According to r2SCAN, intermetallic LaScNi2Sn2 (P-3m1, No. 164) has an a of 4.444 Å, a lattice parameter c of 7.345 Å, a ρ of 7.120 g/cc, a mean distance to the closest neighbouring atom of 2.753 Å and a shortest nearest-neighbor distance of 2.584 Å.

At the r2SCAN level, a substitutional phosphorus impurity at the nitrogen site in zirconium indium nitride (Zr6In2N) (Fm-3m, No. 225) (1 out of 4) shows an a of 9.087 Å, a mean distance between the dopant and its 6 nearest neighbours of 2.489 Å and a volume change per atom of 2.707 %.

At the r2SCAN level, a substitutional bromine impurity at the tellurium site in Pb3S2Te (P-1, No. 2) (1 out of 4) shows an a of 4.371 Å, a unit-cell parameter b of 7.537 Å, a lattice parameter c of 11.49 Å, a mean distance between the dopant and its 6 nearest neighbours of 3.262 Å and a volume change per atom of 0.176 %.

According to r2SCAN, intermetallic LaCoAl (Pbcm, No. 57) has an a of 5.667 Å, a unit-cell parameter b of 7.695 Å, a lattice parameter c of 5.436 Å, a ρ of 6.300 g/cc, a mean distance to the closest neighbouring atom of 2.628 Å and a shortest nearest-neighbor distance of 2.498 Å.

According to r2SCAN+D3(BJ), palladium tin sulfide (PdSnS4) (C2/m, No. 12) has an a of 11.25 Å, a unit-cell parameter b of 3.603 Å and a lattice parameter c of 6.184 Å.

At the r2SCAN level, a substitutional sodium impurity at the gallium site in Ga2Se2Te (I4_1md, No. 109) (1 out of 12) shows an a of 7.434 Å, a lattice parameter c of 10.98 Å, a mean distance between the dopant and its 4 nearest neighbours of 2.904 Å and a volume change per atom of 4.128 %.

At the r2SCAN level, a substitutional indium impurity at the germanium site in Sr3GeO5 (I4/mcm, No. 140) (1 out of 4) shows an a of 6.862 Å, a lattice parameter c of 11.49 Å, a mean distance between the dopant and its 4 nearest neighbours of 2.007 Å and a volume change per atom of 1.690 %.

At the r2SCAN level, cesium iridium sulfide (CsIrS2) (P6_3/mmc, No. 194) shows an a of 3.761 Å and a lattice parameter c of 14.60 Å.

At the r2SCAN level, a substitutional germanium impurity at the bismuth site (next to 6 Hf) in hafnium titanium bismuth phosphide (Hf3TiBi2P2) (P3m1, No. 156) (1 out of 8) shows an a of 3.783 Å, a lattice parameter c of 13.14 Å, a mean distance between the dopant and its 6 nearest neighbours of 2.833 Å and a volume change per atom of -1.406 %.

At the r2SCAN level, a substitutional copper impurity at the gold site (site 2 of 2) in intermetallic ScRhAu2 (I-4m2, No. 119) (1 out of 16) shows an a of 4.068 Å, a lattice parameter c of 8.019 Å, a mean distance between the dopant and its 12 nearest neighbours of 2.818 Å and a volume change per atom of -0.853 %.

According to r2SCAN, Ta substituting for Nb in D022 NbPd3 (I4/mmm) (1 in 9) has an a of 3.900 Å, a lattice parameter c of 8.023 Å, a mean distance between the dopant and its 12 nearest neighbours of 2.778 Å and a volume change per atom of -0.059 %.

According to r2SCAN, a substitutional arsenic impurity at the selenium site in MgZn3SeTe3 (R3m, No. 160) (1 out of 4) has an a of 4.289 Å, a lattice parameter c of 42.25 Å, a mean distance between the dopant and its 4 nearest neighbours of 2.498 Å and a volume change per atom of -0.029 %.

According to r2SCAN, a substitutional indium impurity at the gold site in intermetallic MgYAu2 (Fm-3m, No. 225) (1 out of 16) has an a of 6.919 Å, a mean distance between the dopant and its 8 nearest neighbours of 3.078 Å and a volume change per atom of 1.038 %.

According to r2SCAN, a substitutional hafnium impurity at the niobium site in potassium tantalum niobium oxide (K2TaNbO6) (I4mm, No. 107) (1 out of 4) has an a of 5.673 Å, a lattice parameter c of 8.055 Å, a mean distance between the dopant and its 6 nearest neighbours of 2.069 Å and a volume change per atom of 0.862 %.

According to r2SCAN, Mg2Sn2PAs3 (C2, No. 5) has an a of 13.23 Å, a unit-cell parameter b of 6.065 Å and a lattice parameter c of 6.028 Å.

According to r2SCAN, Hf3ZrC2S2 (P3m1) has an a of 3.386 Å and a lattice parameter c of 12.05 Å.